Simulation summary

With r2SCAN on HSE06 geometries, we obtain for B on Mg's site next to Li on Mg's site in MgO (space group Fm-3m) (charge -1, spin 1/2, about Cs symmetry, nucleus: Li with 6 O at 2.06 to 2.18 Å and 1 B at 2.50 Å, part of the defect, 2.5 Å from the atom with the most spin) a contact hyperfine coupling to the lithium-7 nucleus of 3.06 MHz, a dipolar HFCC A_dip of ⁷Li (A∥ = A_iso + 2A_dip) of 0.85 MHz, a ⁷Li quadrupole coupling constant (QCC) of 0.02 MHz and a N↑ − N↓ in the atom's Voronoi cell of 0.004 electrons.
With HSE06, we obtain for Li on the Al site in 2H-aluminium nitride (charge 0, spin 1, about Cs symmetry, nucleus: Li with 4 N at 1.90 to 2.29 Å, part of the defect, 2.2 Å from the atom with the most spin) a contact hyperfine coupling to the lithium-7 nucleus of -8.42 MHz, a dipolar HFCC A_dip of ⁷Li (A∥ = A_iso + 2A_dip) of -1.48 MHz, a ⁷Li quadrupole coupling constant (QCC) of 0.43 MHz, a η of 0.38, a N↑ − N↓ in the atom's Voronoi cell of 0.061 electrons and a site-projected net spin of s character (PAW sphere) of -0.002 electrons.